DFT results

At the ωB97M-V/SMD//B3LYP-D4 level, the TS of H3O⁺-assisted aqueous acid hydrolysis of the Ta–O bond in the TaO(OH)2–OTaO(OH)2 cluster model of Ta2O5 (4 further explicit waters, etchant at 1 mol/L, hydrolysis; at this point: Ta-O breaks) shows a Ta-O Wiberg bond order (bond to the leaving group) of 0.04.